First-principles data

Within RPBE, an adsorbed molybdenum cluster of 4 atoms on clean TiN(100) (unreacted with the surface) (remark: the same calculation in r2SCAN+rVV10 missed its lab check) is found to have an energy of the heaped or upright form less the flat-lying form of 1.89 eV.

Cu3 cluster on H-terminated Si(111) (one H per top Si atom) (unreacted with the surface) was studied in r2SCAN+rVV10 (remark: this method missed its lab check; rests on an intact structure that is metastable against reacting with the surface), where its energy of the heaped or upright form less the flat-lying form equals -0.09 eV.

Ag_6 cluster on α-cristobalite SiO$_2$(101) with 4.9 single silanols per nm² (unreacted with the surface) was studied in rev-vdW-DF2 (remark: the same calculation in r2SCAN+rVV10 missed its lab check; the flat form isn't level), where its energy of the heaped or upright form less the flat-lying form equals -0.05 eV.

Within GGA-PBEsol, adsorbed Ag cluster of size n = 5 on an isolated MoS$_2$ monolayer with a 1/16 fraction of S vacancies in its top S plane (unreacted with the surface) (remark: the same calculation in r2SCAN+rVV10 missed its lab check; the flat form isn't level) is found to have an energy of the heaped or upright form less the flat-lying form of -0.55 eV.